Computed values

SnCl4 [#13]
functional: PBE+D3(BJ)
remark: doubtful
cell volume per atom: 27.2 Å^3/atom